{"compound": "orthorhombic AgCdGaTe3(310) surface", "space_group": "C222_1, No. 20", "method": "DFT (r2SCAN)", "ionisation energy [eV]": 5.34}
{"compound": "β-Zr(310) surface", "space_group": "Im-3m, No. 229", "observed": "Zr (Im-3m): work function 4.13 eV (above the allotropic transition point)", "method": "DFT (r2SCAN)", "workfunction [eV]": 3.46}
{"compound": "tetragonal Th2In(201) surface", "space_group": "I4/mcm, No. 140", "method": "r2SCAN+rVV10", "specific surface energy [J m-2]": 1.41}
{"compound": "monoclinic GeSiSe3", "space_group": "C2/m, No. 12", "method": "vdW-DF3-opt2", "mass density [g/cm3]": 4.55, "energy relative to competing phases [meV/atom]": 48}
{"compound": "monoclinic Hg2Sn3Se8", "space_group": "C2/m, No. 12", "method": "r2SCAN+rVV10", "mass density [g/cm3]": 6.72, "energy relative to competing phases [meV/atom]": 30, "cohesion energy [eV per atom]": 2.93}
{"compound": "cubic MgHf3N4", "space_group": "Pm-3m, No. 221", "method": "DFT-PBEsol", "calculated band gap [eV]": 0.00}
{"compound": "triclinic Zn2C8O8N12H20ICl3", "space_group": "P1, No. 1", "method": "HSE06+D3", "magnetic moment [μB per atom]": 0.00}
{"compound": "orthorhombic BaY2S4", "space_group": "Pnma, No. 62", "method": "DFT (r2SCAN)", "incompressibility [GPa]": 64}
{"compound": "orthorhombic BaCuSn2(110) surface", "space_group": "Cmcm, No. 63", "method": "DFT (r2SCAN)", "Ead (intact H2, r2SCAN) [eV]": -0.10}
{"compound": "tetragonal Ag2BeSnTe4(110) surface", "space_group": "I-4, No. 82", "method": "r2SCAN+rVV10", "specific surface energy [J m-2]": 0.53}
{"compound": "orthorhombic LaPtO3", "space_group": "Pbcm, No. 57", "method": "hybrid DFT (HSE06)", "calculated smallest direct gap [eV]": 1.05}
{"compound": "orthorhombic Y4Te3", "space_group": "Cmmm, No. 65", "method": "DFT (r2SCAN)", "mass density [g/cm3]": 5.63, "energy relative to competing phases [meV/atom]": 114, "cohesion energy [eV per atom]": 4.55, "electronic density of states at the Fermi level N(EF) [per eV per atom]": 0.64}
{"compound": "cubic ordered Cd0.875Zn0.125Te", "space_group": "F-43m, No. 216", "system": "point defect Ge(Te)", "method": "the study of a defect (r2SCAN+rVV10, along one configuration coordinate)", "defect emission linewidth (FWHM) at T = 300 K [eV]": 0.26, "Huang-Rhys factor of the defect": 13.2}
{"compound": "NaSr5Ge5N2", "space_group": "Pmmn", "method": "DFT (r2SCAN)", "cell volume per atom [Å³ per atom]": 24.9}
{"compound": "rhombohedral Ba3Bi2Te2S4", "space_group": "R-3m, No. 166", "method": "r2SCAN+rVV10", "magnetic moment [μB per atom]": 0.00}
{"compound": "orthorhombic RbDyCdSe3", "space_group": "Cmcm, No. 63", "method": "r2SCAN+rVV10", "incompressibility [GPa]": 28}